DFT results

1. Rb$_{2}$CuAuCl$_{6}$ (space group I4/mmm, No. 139), neutral Au vacancy, supercell size: 40 atoms: PBEsol (remark: doubtful: the moment doesn't fit the electron count, so bands are partly filled on this k-mesh) net spin magnetisation per cell 0.750 Bohr magnetons, largest local magnetic moment (spin contribution) 0.171 Bohr magnetons
2. Cs$_{2}$AgAuBr$_{6}$ (space group I4/mmm, No. 139): MACE-MPA-0 (machine-learned potential) formation energy -1.08 eV/atom
3. Ta$_{8}$Pt (space group Fmmm, No. 69): r2SCAN cell length a 4.667 Å, b-axis length 9.901 Å, lattice parameter c 13.69 Å, ρ$_{calc}$ 17.24 g cm⁻³, mean nearest-neighbour distance 2.809 Å, closest atom–atom distance 2.803 Å
4. pyrite-type FeTe2 (space group Pa-3), (001) surface, 9.3 Å film: r2SCAN+rVV10 EA 4.32 eV
5. Pt$_{3}$Zn$_{2}$ (space group P4/mmm, No. 123), (110)-oriented surface, film 7.9 angstroms in thickness: PBEsol density of states N(E) averaged over approximately E$_{F}$ ± 0.2 eV 0.587 states/eV per atom
6. Ca2NiZn7 (space group C222): HSE06 (remark: doubtful) density of states N(E) averaged over approximately E$_{F}$ ± 0.4 eV 0.350 states/eV per atom
7. In$_{4}$AlP$_{4}$Sb (space group Cm, No. 8), (11-20)-oriented surface, film 4.2 angstroms in thickness: r2SCAN+D3(BJ) (remark: doubtful: it includes the strain energy of another functional's geometry) surface formation energy 0.59 J/m²
8. Sn$_{3}$AsTe$_{2}$ (space group P-1, No. 2), substitutional Se on the Te site, on 1 of 12 sublattice sites: PBEsol substitution energy -0.28 eV
9. α-strontium metasilicate (space group C2/c, No. 15), substitutional In on the Sr site (site 2 of 2), on 1 of 6 sublattice sites: HSE06 theoretical largest eigenvalue gap in the neighborhood of the Fermi level 2.365 eV, theoretical occupied-unoccupied gap 1.526 eV, net spin magnetisation per cell 1 Bohr magnetons, largest local magnetic moment (spin contribution) 0.238 Bohr magnetons
10. LaPtAuGa$_{2}$ (space group P4/nmm, No. 129): PBEsol bulk modulus K 119 GPa
11. Ta$_{5}$Mo$_{4}$Ni (space group P4/mmm, No. 123), (101)-oriented surface, film 9.4 angstroms in thickness: r2SCAN+rVV10 density of states N(E) averaged over approximately E$_{F}$ ± 0.2 eV 0.936 states/eV per atom
12. Zn$_{4}$P$_{6}$N$_{12}$O (space group I-43m, No. 217): DD-r2SCANH theoretical largest eigenvalue gap in the neighborhood of the Fermi level 5.530 eV, theoretical occupied-unoccupied gap 5.530 eV